compound  symmetry  theory  result
NiRh2  I4/mmm  PBEsol+SOC  density of states within about 0.2 eV of the Fermi level 1.740 states/eV per atom
FeV2  No. 164  HISS  volume 11.7 Å³ per atom